Relaxed structures from a DFT study of O on N's site at the perfect basal screw dislocation in AlN (P63mc)

They can include metastable forms and reference structures, such as a clean host or a free molecule. Learned potentials proposed many of the starting structures, and made any amorphous part.

The defect in the perfect supercell (Al288N287O, net moment 1 μB), relaxed in r2SCAN:
576
Lattice="16.144 -14.9349 0 16.144 14.9349 0 0 0 12.4276" pbc="T T T"
N 17.916 -13 0.013
N 14.351 -10.559 -0.001
N 19.733 -10.554 0
Al 12.557 -9.973 -0.001
Al 17.935 -9.971 0.001
N 12.556 -8.072 0
N 17.938 -8.069 0
N 23.321 -8.069 0.002
Al 8.97 -7.486 0.001
Al 14.349 -7.481 0
N 8.968 -5.585 0.001
N 14.349 -5.581 0
N 19.732 -5.582 -0.001
N 25.115 -5.583 -0.001
Al 7.175 -4.998 0
Al 12.555 -4.994 0
Al 17.938 -4.994 0
Al 23.321 -4.994 -0.001
N 7.168 -3.095 -0.001
N 12.554 -3.095 0
N 17.938 -3.094 0
N 23.321 -3.094 -0.001
N 28.702 -3.096 -0.001
Al 3.605 -2.625 0.031
Al 8.964 -2.506 0
Al 14.348 -2.506 0
Al 19.732 -2.506 -0.001
Al 25.115 -2.505 -0.001
N 14.347 -0.606 0
N 19.731 -0.606 0
N 25.114 -0.606 0
N 30.49 -0.606 -0.001
Al 12.553 -0.018 0
Al 17.937 -0.018 0
Al 23.32 -0.017 0
Al 28.701 -0.015 0
N 7.176 1.885 -0.001
N 12.555 1.882 0
N 17.937 1.882 0
N 23.32 1.882 0
Al 8.969 2.473 0.001
Al 14.349 2.47 0
Al 19.731 2.47 0
Al 25.114 2.471 0
N 8.97 4.373 0.001
N 14.349 4.37 0
N 19.731 4.371 0.001
N 25.114 4.371 0
Al 7.178 4.967 0.001
Al 12.555 4.96 0
Al 17.937 4.958 0
Al 23.32 4.957 0
N 12.556 6.86 0
N 17.938 6.859 0.001
N 23.321 6.857 0
Al 14.35 7.447 0.001
Al 19.732 7.445 0.002
Al 8.971 7.453 0
N 14.35 9.346 0.003
N 19.734 9.351 0.005
Al 12.558 9.939 -0.001
Al 17.932 9.924 0
O 3.681 -0.765 0.158
Al 20.628 -9.965 1.55
N 0.953 -0.585 1.494
Al 31.421 -0.014 1.533
N 4.474 1.851 1.532
Al 6.275 2.471 1.546
N 15.261 11.846 1.547
Al 17.054 12.448 1.54
N 15.246 -13.049 1.553
Al 17.031 -12.446 1.562
N 11.66 -10.562 1.553
N 17.037 -10.546 1.561
Al 15.244 -9.967 1.554
N 9.866 -8.075 1.554
N 15.245 -8.068 1.553
N 20.63 -8.068 1.553
Al 11.66 -7.484 1.554
Al 17.041 -7.483 1.553
Al 22.423 -7.479 1.553
N 6.287 -5.595 1.557
N 11.659 -5.584 1.554
N 17.041 -5.582 1.553
N 22.423 -5.581 1.553
Al 9.865 -4.997 1.554
Al 15.247 -4.995 1.554
Al 20.629 -4.993 1.552
Al 26.012 -4.994 1.553
N 4.501 -3.129 1.581
N 9.863 -3.096 1.554
N 15.246 -3.094 1.554
N 20.629 -3.093 1.553
N 26.012 -3.094 1.553
Al 6.29 -2.522 1.564
Al 11.658 -2.506 1.554
Al 17.04 -2.506 1.553
Al 22.424 -2.505 1.553
Al 27.807 -2.505 1.552
N 6.292 -0.619 1.566
N 11.655 -0.607 1.552
N 17.04 -0.606 1.553
N 22.423 -0.606 1.553
N 27.805 -0.606 1.553
Al 4.53 -0.031 1.628
Al 9.861 -0.018 1.551
Al 15.245 -0.018 1.553
Al 20.629 -0.018 1.553
Al 26.012 -0.017 1.553
N 9.864 1.882 1.554
N 15.246 1.882 1.554
N 20.629 1.882 1.554
N 26.011 1.883 1.553
Al 11.658 2.471 1.554
Al 17.04 2.47 1.553
Al 22.423 2.47 1.554
Al 27.806 2.472 1.552
N 6.274 4.369 1.552
N 11.659 4.371 1.554
N 17.04 4.37 1.553
N 22.422 4.371 1.554
Al 9.867 4.962 1.553
Al 15.246 4.958 1.554
Al 20.629 4.958 1.554
Al 26.011 4.96 1.553
N 9.867 6.862 1.553
N 15.247 6.858 1.554
N 20.629 6.86 1.556
Al 17.04 7.445 1.555
Al 22.427 7.441 1.555
Al 11.66 7.451 1.553
N 17.041 9.345 1.554
N 11.661 9.351 1.553
Al 15.251 9.943 1.552
Al 20.638 9.908 1.571
N 17.938 -13.049 3.106
Al 14.351 -12.463 3.106
N 14.349 -10.561 3.107
N 19.734 -10.565 3.1
Al 12.557 -9.973 3.107
Al 17.938 -9.967 3.108
N 12.556 -8.073 3.107
N 17.94 -8.068 3.108
N 23.319 -8.073 3.105
Al 8.971 -7.488 3.109
Al 14.35 -7.482 3.108
Al 19.733 -7.479 3.106
N 8.972 -5.588 3.11
N 14.349 -5.582 3.108
N 19.732 -5.581 3.106
N 25.114 -5.583 3.106
Al 7.18 -5.003 3.113
Al 12.556 -4.995 3.108
Al 17.938 -4.994 3.107
Al 23.321 -4.993 3.106
N 7.182 -3.103 3.115
N 12.555 -3.095 3.107
N 17.937 -3.094 3.107
N 23.321 -3.094 3.106
N 28.708 -3.093 3.103
Al 3.59 -2.521 3.121
Al 8.974 -2.509 3.112
Al 14.349 -2.506 3.107
Al 19.732 -2.506 3.106
Al 25.116 -2.505 3.106
N 3.593 -0.618 3.119
N 8.975 -0.609 3.11
N 14.348 -0.607 3.107
N 19.731 -0.606 3.107
N 25.115 -0.606 3.106
N 30.514 -0.603 3.093
Al 1.798 -0.013 3.089
Al 7.189 -0.019 3.117
Al 12.554 -0.018 3.107
Al 17.937 -0.018 3.107
Al 23.321 -0.017 3.106
Al 28.713 -0.017 3.1
N 7.171 1.881 3.103
N 12.555 1.882 3.107
N 17.937 1.882 3.107
N 23.32 1.882 3.107
N 28.702 1.883 3.106
Al 3.583 2.472 3.099
Al 8.968 2.473 3.106
Al 14.349 2.47 3.107
Al 19.731 2.47 3.107
Al 25.115 2.47 3.107
N 8.967 4.372 3.106
N 14.349 4.37 3.107
N 19.731 4.37 3.107
N 25.114 4.37 3.107
Al 7.174 4.962 3.105
Al 12.556 4.961 3.107
Al 17.936 4.957 3.108
Al 23.321 4.957 3.108
N 12.557 6.861 3.106
N 17.936 6.856 3.108
N 23.321 6.857 3.11
Al 19.73 7.441 3.112
Al 8.97 7.452 3.106
Al 14.351 7.451 3.106
N 19.729 9.339 3.116
N 14.353 9.352 3.105
Al 12.56 9.942 3.105
Al 17.936 9.938 3.107
N 17.94 11.841 3.101
Al 14.36 12.432 3.101
N 0.905 -0.604 4.65
N 15.249 -13.05 4.659
Al 17.043 -12.461 4.661
N 11.66 -10.563 4.66
N 17.042 -10.56 4.66
Al 15.248 -9.973 4.659
Al 20.629 -9.973 4.657
N 9.867 -8.075 4.662
N 15.248 -8.072 4.66
N 20.629 -8.073 4.658
Al 11.66 -7.485 4.661
Al 17.041 -7.481 4.66
Al 22.423 -7.483 4.659
N 6.279 -5.591 4.664
N 11.661 -5.585 4.662
N 17.04 -5.582 4.66
N 22.423 -5.583 4.659
Al 9.868 -4.997 4.663
Al 15.246 -4.994 4.661
Al 20.63 -4.993 4.659
Al 26.012 -4.994 4.659
N 4.488 -3.104 4.668
N 9.867 -3.097 4.665
N 15.246 -3.094 4.661
N 20.63 -3.093 4.66
N 26.015 -3.094 4.658
Al 6.281 -2.511 4.667
Al 11.66 -2.507 4.663
Al 17.04 -2.506 4.66
Al 22.424 -2.505 4.659
Al 27.81 -2.505 4.658
N 6.281 -0.609 4.663
N 11.66 -0.607 4.662
N 17.039 -0.606 4.66
N 22.423 -0.605 4.659
N 27.813 -0.605 4.655
Al 4.487 -0.018 4.67
Al 9.869 -0.017 4.664
Al 15.245 -0.019 4.661
Al 20.629 -0.018 4.66
Al 26.016 -0.018 4.658
Al 31.399 -0.015 4.656
N 4.485 1.882 4.652
N 9.864 1.883 4.66
N 15.245 1.881 4.661
N 20.628 1.882 4.66
N 26.012 1.882 4.66
Al 6.278 2.473 4.659
Al 11.658 2.472 4.66
Al 17.039 2.469 4.661
Al 22.423 2.469 4.66
Al 27.806 2.471 4.659
N 6.279 4.372 4.658
N 11.659 4.372 4.66
N 17.039 4.369 4.66
N 22.423 4.369 4.661
Al 9.866 4.962 4.659
Al 15.246 4.96 4.66
Al 20.629 4.956 4.662
Al 26.011 4.959 4.661
N 9.867 6.862 4.659
N 15.247 6.86 4.66
N 20.63 6.855 4.663
Al 17.04 7.449 4.661
Al 22.423 7.444 4.663
Al 11.661 7.451 4.659
N 17.041 9.349 4.66
N 11.662 9.351 4.659
Al 15.248 9.941 4.66
Al 20.629 9.931 4.667
N 15.251 11.84 4.658
Al 17.044 12.431 4.659
N 17.94 -13.051 6.211
Al 14.352 -12.462 6.213
N 14.35 -10.561 6.212
N 19.733 -10.561 6.21
Al 12.557 -9.974 6.213
Al 17.938 -9.971 6.213
N 12.557 -8.073 6.214
N 17.939 -8.07 6.213
N 23.32 -8.072 6.212
Al 8.97 -7.487 6.215
Al 14.35 -7.483 6.214
Al 19.732 -7.481 6.211
N 8.97 -5.586 6.216
N 14.35 -5.583 6.214
N 19.732 -5.582 6.212
N 25.115 -5.583 6.212
Al 7.176 -4.999 6.218
Al 12.556 -4.995 6.216
Al 17.938 -4.993 6.213
Al 23.321 -4.993 6.212
N 7.177 -3.099 6.219
N 12.555 -3.095 6.217
N 17.938 -3.094 6.214
N 23.321 -3.094 6.212
N 28.705 -3.094 6.212
Al 3.589 -2.51 6.218
Al 8.969 -2.507 6.217
Al 14.349 -2.506 6.215
Al 19.732 -2.505 6.213
Al 25.116 -2.505 6.212
N 3.589 -0.611 6.205
N 8.97 -0.607 6.215
N 14.347 -0.606 6.215
N 19.731 -0.606 6.213
N 25.115 -0.606 6.21
N 30.503 -0.604 6.211
Al 1.795 -0.017 6.22
Al 7.179 -0.017 6.218
Al 12.553 -0.018 6.217
Al 17.937 -0.018 6.214
Al 23.321 -0.018 6.212
Al 28.707 -0.017 6.212
N 7.174 1.883 6.212
N 12.554 1.882 6.214
N 17.937 1.881 6.214
N 23.32 1.882 6.213
N 28.702 1.883 6.213
Al 3.587 2.474 6.21
Al 8.968 2.473 6.214
Al 14.348 2.47 6.214
Al 19.731 2.469 6.214
Al 25.114 2.471 6.213
N 8.969 4.372 6.213
N 14.349 4.37 6.213
N 19.731 4.369 6.215
N 25.114 4.371 6.214
Al 7.176 4.963 6.212
Al 12.556 4.961 6.213
Al 17.937 4.957 6.214
Al 23.32 4.958 6.215
N 12.557 6.861 6.213
N 17.937 6.856 6.213
N 23.32 6.857 6.216
Al 14.35 7.45 6.213
Al 19.73 7.443 6.215
Al 8.97 7.452 6.212
N 19.729 9.341 6.215
N 14.352 9.35 6.213
Al 12.559 9.941 6.213
Al 17.937 9.939 6.215
N 17.938 11.84 6.214
Al 14.356 12.431 6.213
N 15.247 -13.05 7.766
Al 17.041 -12.462 7.765
N 11.66 -10.562 7.766
N 17.04 -10.558 7.763
Al 15.247 -9.972 7.766
Al 20.63 -9.967 7.762
N 9.866 -8.074 7.769
N 15.247 -8.071 7.767
N 20.631 -8.068 7.764
Al 11.659 -7.484 7.768
Al 17.041 -7.481 7.766
Al 22.424 -7.48 7.765
N 6.281 -5.591 7.771
N 11.658 -5.584 7.769
N 17.041 -5.581 7.766
N 22.424 -5.581 7.765
Al 9.864 -4.995 7.77
Al 15.247 -4.994 7.767
Al 20.629 -4.994 7.766
Al 26.012 -4.994 7.766
N 4.49 -3.115 7.763
N 9.861 -3.094 7.773
N 15.246 -3.094 7.768
N 20.629 -3.094 7.766
N 26.011 -3.095 7.765
Al 6.276 -2.508 7.769
Al 11.656 -2.506 7.77
Al 17.04 -2.506 7.768
Al 22.424 -2.506 7.766
Al 27.805 -2.506 7.765
N 0.911 -0.596 7.784
N 6.281 -0.608 7.765
N 11.652 -0.606 7.771
N 17.039 -0.606 7.768
N 22.423 -0.606 7.766
N 27.803 -0.606 7.762
Al 4.49 -0.021 7.751
Al 9.855 -0.018 7.775
Al 15.245 -0.018 7.768
Al 20.629 -0.018 7.767
Al 26.011 -0.017 7.764
Al 31.402 -0.016 7.771
N 4.484 1.883 7.762
N 9.864 1.882 7.767
N 15.246 1.882 7.768
N 20.629 1.881 7.767
N 26.01 1.883 7.766
Al 6.277 2.474 7.768
Al 11.658 2.471 7.767
Al 17.04 2.469 7.767
Al 22.423 2.47 7.767
Al 27.804 2.473 7.765
N 6.279 4.375 7.766
N 11.659 4.371 7.766
N 17.04 4.369 7.767
N 22.422 4.369 7.768
Al 9.866 4.962 7.766
Al 15.246 4.958 7.767
Al 20.629 4.957 7.768
Al 26.01 4.96 7.767
N 9.866 6.862 7.766
N 15.246 6.857 7.766
N 20.629 6.857 7.768
Al 17.039 7.445 7.766
Al 22.424 7.445 7.769
Al 11.66 7.45 7.766
N 17.04 9.343 7.765
N 11.661 9.35 7.765
Al 15.249 9.94 7.766
Al 20.631 9.927 7.765
N 15.251 11.84 7.767
Al 17.045 12.441 7.772
N 17.937 -13.033 9.317
Al 14.35 -12.461 9.318
N 14.35 -10.56 9.319
N 19.732 -10.547 9.314
Al 12.556 -9.973 9.32
Al 17.936 -9.966 9.316
N 12.556 -8.072 9.321
N 17.938 -8.066 9.319
N 23.321 -8.068 9.318
Al 8.968 -7.485 9.322
Al 14.349 -7.482 9.32
Al 19.733 -7.482 9.319
N 8.966 -5.584 9.323
N 14.349 -5.582 9.32
N 19.733 -5.582 9.319
N 25.115 -5.582 9.319
Al 7.173 -4.994 9.325
Al 12.555 -4.995 9.322
Al 17.938 -4.995 9.32
Al 23.321 -4.994 9.32
N 7.164 -3.09 9.331
N 12.554 -3.095 9.323
N 17.938 -3.094 9.321
N 23.321 -3.094 9.32
N 28.7 -3.097 9.318
Al 3.587 -2.525 9.308
Al 8.96 -2.504 9.326
Al 14.348 -2.506 9.322
Al 19.732 -2.506 9.32
Al 25.115 -2.506 9.319
N 3.604 -0.649 9.268
N 8.947 -0.604 9.33
N 14.347 -0.606 9.322
N 19.732 -0.606 9.32
N 25.114 -0.606 9.319
N 30.483 -0.608 9.312
Al 7.143 -0.015 9.337
Al 12.552 -0.017 9.323
Al 17.937 -0.018 9.321
Al 23.32 -0.018 9.32
Al 28.696 -0.016 9.316
N 7.177 1.885 9.319
N 12.554 1.882 9.321
N 17.937 1.882 9.321
N 23.32 1.882 9.32
N 28.699 1.884 9.319
Al 3.586 2.492 9.312
Al 8.968 2.472 9.319
Al 14.348 2.47 9.321
Al 19.731 2.47 9.321
Al 25.114 2.471 9.32
N 8.97 4.373 9.319
N 14.349 4.37 9.321
N 19.731 4.37 9.321
N 25.113 4.371 9.321
Al 7.179 4.969 9.318
Al 12.555 4.96 9.32
Al 17.937 4.957 9.32
Al 23.32 4.958 9.321
N 12.555 6.859 9.32
N 17.937 6.856 9.32
N 23.32 6.857 9.322
Al 14.349 7.447 9.319
Al 19.731 7.442 9.32
Al 8.971 7.453 9.319
N 14.349 9.345 9.317
N 19.732 9.342 9.321
Al 12.557 9.939 9.319
Al 17.936 9.93 9.318
N 17.938 11.824 9.319
Al 14.35 12.428 9.319
Al 1.827 -0.005 9.377
N 15.246 -13.052 10.87
Al 17.037 -12.444 10.868
N 11.66 -10.562 10.874
N 17.038 -10.547 10.87
Al 15.244 -9.967 10.873
Al 20.632 -9.971 10.871
N 9.865 -8.074 10.875
N 15.245 -8.068 10.874
N 20.63 -8.07 10.873
Al 11.659 -7.484 10.874
Al 17.041 -7.482 10.874
Al 22.424 -7.483 10.873
N 6.278 -5.59 10.876
N 11.658 -5.584 10.875
N 17.041 -5.582 10.874
N 22.424 -5.583 10.873
Al 9.865 -4.995 10.875
Al 15.247 -4.994 10.874
Al 20.63 -4.994 10.873
Al 26.012 -4.994 10.873
N 4.475 -3.105 10.881
N 9.862 -3.095 10.876
N 15.246 -3.094 10.874
N 20.63 -3.094 10.874
N 26.011 -3.095 10.873
Al 6.26 -2.488 10.88
Al 11.656 -2.506 10.875
Al 17.04 -2.506 10.874
Al 22.424 -2.506 10.873
Al 27.806 -2.506 10.873
N 0.842 -0.648 10.859
N 6.199 -0.586 10.893
N 11.652 -0.606 10.875
N 17.04 -0.606 10.874
N 22.423 -0.606 10.874
N 27.804 -0.606 10.873
Al 4.354 0.038 10.855
Al 9.857 -0.016 10.876
Al 15.245 -0.018 10.874
Al 20.629 -0.018 10.874
Al 26.011 -0.017 10.873
Al 31.372 -0.021 10.866
N 4.508 1.935 10.86
N 9.864 1.884 10.875
N 15.246 1.882 10.874
N 20.628 1.882 10.874
N 26.01 1.883 10.873
Al 6.292 2.489 10.869
Al 11.658 2.472 10.874
Al 17.04 2.47 10.874
Al 22.423 2.47 10.874
Al 27.804 2.473 10.873
N 6.289 4.388 10.873
N 11.659 4.371 10.874
N 17.04 4.37 10.875
N 22.422 4.37 10.874
Al 9.865 4.962 10.873
Al 15.245 4.958 10.874
Al 20.628 4.957 10.875
Al 26.01 4.961 10.874
N 9.866 6.862 10.873
N 15.245 6.858 10.874
N 20.628 6.859 10.876
Al 11.66 7.45 10.873
Al 17.039 7.443 10.873
Al 22.424 7.444 10.875
N 11.661 9.349 10.873
N 17.039 9.343 10.874
Al 15.242 9.929 10.873
Al 20.63 9.923 10.871
N 15.238 11.822 10.873
Al 17.029 12.41 10.866
Al 1.84 0.038 12.305
Al 14.353 -12.461 12.426
Al 19.732 -7.482 12.425
N 8.953 -0.606 12.426
Al 7.156 -0.013 12.421
N 28.701 1.885 12.426
Al 3.575 2.482 12.404
N 17.947 11.831 12.422
Al 14.352 12.429 12.424
